Crystal; Case; Method; Remark; IP_ad (cation is a complex of weakly interacting fragments) [eV]; Vertical first electron affinity [eV]; Adiabatic electron affinity [eV]; Vertical electron detachment energy of the anion [eV]
gaseous RhF6; name: rhodium hexafluoride; ωB97M-V//ωB97X-D3(BJ); "not checked against measurements; far from the other functionals"; 13.35; 6.65; 6.87; 7.10